Simulation summary

r²SCAN gives the (01-11) surface of HgBi2 in P-3m1 a surface energy of 0.27 J/m2. strained cells' levels (r²SCAN, without spin-orbit coupling) gives ordered Mg2Ge0.5Si0.5 in R-3m a holes' deformation potential of 3.0 eV. r²SCAN gives the Ag6Cd(11-20) surface in R-3 a work function of 4.22 eV. HSE06+D3 gives K4BeAs2 in R-3m a calculated least direct gap of 1.81 eV, a calculated band gap with spin-orbit coupling of 1.73 eV, a density of 2.34 g/cm³ and an energy above competing phases of -17 meV/atom.